Crystal  Space group  Functional  Result
In3GaSb2As2  Cm  GGA-PBEsol  G$_{Hill}$ 24.36 GPa; Hill-averaged Young's modulus 62.89 GPa; ω$_{max}$(Γ) of the simulation cell 236.4 cm-1; VRH Poisson's ratio 0.291; estimated Vickers hardness (empirical correlation) 3.679 GPa; polycrystalline P-wave velocity 3.828 km s⁻¹
orthorhombic ordered V$_{3}$W$_{0.5}$Mo$_{0.5}$  Amm2  MACE-MPA-0 (machine-learned potential)  G$_{Hill}$ 47.44 GPa; Hill-averaged Young's modulus 132.8 GPa; VRH Poisson's ratio 0.400; polycrystalline P-wave velocity 5.731 km s⁻¹; S-wave velocity of the polycrystalline material 2.341 km s⁻¹; elastic Debye temperature θ$_{D}$ 327.0 K